Simulation summary

Calculations on a Ga atom (bonded to 4 O; 3.89 Å from the defect) at an O vacancy holding one H (charge -1; as H on metal; the missing O was bonded to 1 In and 2 Ga; nearest metals Ga at 1.6 Å, In at 2.3 Å, Ga at 2.6 Å, Zn at 3.5 Å and Ga at 3.5 Å) in low-density amorphous InGaZnO$_4$ (5.53 g/cm³) with LAK on r²SCAN geometries (remark: such values missed their lab check; a learned potential made the glass; metals trap two of the electrons, and in HSE06 such forms are almost never as stable as charge +1; includes a lasting rearrangement of the glass) yield a ⁷¹Ga QCC (C_Q) of -14.9 MHz.